First-principles data

Task: estimate the RPBE on rescaled r2SCAN geometries result for a freestanding 0.72 nm thick membrane with (110) surface orientation, made of Al$_{3}$Sc (scandium trialuminide) [Pm-3m, no. 221] (conduction along [1-10] at 300 K, ordered array of 4.2 fluorine adatoms per nm² on the upper face of 5 atomic layers ending in aluminum on both sides) (remark: not checked against measurements).
Answer: ballistic conductance per width 4.95 G₀/nm, ballistic conductance per cross-sectional area 0.525 ×10¹⁵ S/m², ratio to the bulk's ballistic conductance per area 0.934, ratio to the bulk's conductivity (at the same constant relaxation time) 0.592 and ratio to the clean film's ballistic conductance (along the same crystal direction) 0.798

Q: What does DFT (r2SCAN) give for a free-standing 1.71 nm thick (100) film of PtAl [P213] (14 atomic layers, both faces Al/Pt-terminated and cut 0.92 Å above the next Al/Pt layer, 300 K, current along the less conductive in-plane <100> axis) (remark: not checked against measurements)?
A: The ballistic conductance per width (Fermi level shifted by -0.2 eV) is 4.80 G₀/nm, the ballistic conductance per width (Fermi level shifted by -0.1 eV) is 4.15 G₀/nm, the ballistic conductance per width (Fermi level shifted by +0.1 eV) is 5.58 G₀/nm and the ballistic conductance per width (Fermi level shifted by +0.2 eV) is 6.32 G₀/nm.

Task: estimate the RPBE at r2SCAN's lattice result for a pair made of substitutional N and substitutional Au in diamond cubic silicon (C3v-symmetric defect, net charge 0) (remark: the ground state's spin is unsure; another spin is lower in r2SCAN).
Answer: mean distance from N to 3 Si neighbours (for the defect's N, 64-site cell, one k-point) 1.870 Å

Q: What does DFT (r2SCAN) give for an O atom (bonded to 2 In, 1 Ga and 1 Zn; 3.13 Å from the defect) at an O vacancy holding one H (charge +1; as H on metal; the missing O was bonded to 2 In and 1 Zn; nearest metals In at 1.9 Å, In at 2.0 Å, In at 3.2 Å, Zn at 3.4 Å and In at 3.4 Å) in low-density amorphous InGaZnO$_{4}$ (5.53 g/cm³) (remark: not checked against measurements; a learned potential made the glass; includes a lasting rearrangement of the glass; without the cell's charged background, about 0.2 eV higher per unit of positive charge; with the core hole its sign may differ)?
A: The initial-state O 1s binding-energy shift (relative to its element's mean in the defect-free film) is 0.32 eV and the initial-state O 1s binding-energy shift (relative to the same atom without the defect) is -0.32 eV.

Task: estimate the r2SCAN+rVV10 result for the etch reaction TiO2(s) + 4 Hacac(g) → Ti(acac)4(g) + 2 H2O(g) of TiO$_{2}$(s) [I41/amd].
Answer: overall reaction energy per atom removed 0.71 eV

Q: What does PBEsol + Boltzmann transport give for D019 Al3Y(0001) under a thin melt-quenched Al2O3 layer (51×10¹⁸ atoms/m² layer, arithmetic mean of 2 samples, lateral supercell area 137 Å²) (remark: the same calculation in r2SCAN missed its lab check on pure metals; a learned potential made the layer)?
A: The diffuseness 1 - p of electron scattering (share of drift momentum lost, 0 if specular) is 0.816 and the added resistivity times thickness per surface of a thick film is 49.75 μΩ cm nm.

Q: What does scalar-relativistic ωB97M-V give for an isolated pair of neutral Zn and Sb atoms (lowest electronic state found, relative to the separate atoms) (remark: not checked against measurements)?
A: The interaction energy (1.3 Å apart) is 43.30 eV, the interaction energy (1.4 Å apart) is 28.24 eV, the interaction energy (1.5 Å apart) is 18.50 eV, the interaction energy (1.6 Å apart) is 12.10 eV, the interaction energy (1.8 Å apart) is 4.989 eV and the interaction energy (2 Å apart) is 1.874 eV.

Q: What does DD-PBE0 on HSE06 geometries give for Sb at the Al position in α-aluminum oxide (charge +1, spin 1/2, about C3 symmetry, nucleus: Al with 6 O at 1.83 to 2.00 Å, 3.47 Å from the atom with the most spin, mean of 3 alike) (remark: this charge is never the stable one)?
A: The quadrupole coupling eQVzz/h of ²⁷Al is -3.41 MHz and the net spin on the atom (in its Voronoi cell) is 0.000 electrons.